Simulation summary

antifluorite potassium oxide (space group Fm-3m) by r²SCAN+rVV10 -> density 2.48 g/cm³, energy above competing phases -214 meV/atom, cohesive energy 2.78 eV/atom; vs lab value: density 2.32 g/cm³ (CaF2 type), cohesive energy 2.73 eV per atom (atomization enthalpy at 298 K, from measured heats, thermochemical cycle)
Y2HfGeN2 (space group P63/mmc) by r2SCAN meta-GGA -> shear modulus 92 GPa, Young's modulus 229 GPa
ScPd2Al (space group I4/mmm), (114) surface, slab: large by RPBE -> adsorption energy of OH by RPBE -1.24 eV
LiMgFeCr2VO8 (space group C2/m) by r2SCAN meta-GGA -> density 4.27 g/cm³, energy above competing phases 51 meV/atom, cohesive energy 5.43 eV/atom
Nb4Rh17Te4 (space group C222) by r2SCAN meta-GGA -> shear modulus 58 GPa, Young's modulus 149 GPa
ThOs2B2 (space group Fddd), (111) surface by RPBE (remark: on (111), nearest to B and Th) -> barrier to splitting gaseous N2 in RPBE 0.69 eV
TlTaF6 (space group R-3) by HSE06 hybrid DFT -> calculated band gap 6.27 eV
Ba8Ta16PoO24(PO3)(PO4)15 (space group R3), gap: HSE06 by the Bethe-Salpeter equation (on r²SCAN's bands) -> binding energy of the lowest singlet exciton by the Bethe-Salpeter equation 0.612 eV, height of the lowest singlet exciton above the lowest triplet 8.3 meV
ordered In0.75Ga0.25Te (space group P6_3/mmc) by r²SCAN+rVV10 -> volume 34.2 Å³ per atom
NaGdZn6Ni12O32 (space group P1) by r²SCAN+U -> formation energy -1.13 eV per atom
Zr2CO (space group P6_3mc), (0001) surface by r2SCAN meta-GGA -> surface energy 1.75 J/m²
strontium hafnate (space group Pnma), (001) surface by r2SCAN meta-GGA (remark: from the mean of two faces 1.7 eV apart; about 1.9 eV more on a face of like energy) -> semilocal ionisation energy 5.23 eV, semilocal electron affinity 0.44 eV
Be18Hf18TiTe18 (space group Pmm2) by r²SCAN+rVV10 -> volume 20.5 Å³ per atom
Rh2As (space group Fm-3m), (110) surface by r²SCAN+rVV10 -> surface energy 1.95 J/m²
ordered Ba0.75Sr0.25O2 (space group Cmmm) by r²SCAN+rVV10 -> shear modulus 43 GPa, Young's modulus 111 GPa
TbPtGe (space group Pnma), (101) surface by r2SCAN meta-GGA (remark: on (101), nearest to Pt and Tb) -> energy of CH4's fragments side by side in r2SCAN 0.08 eV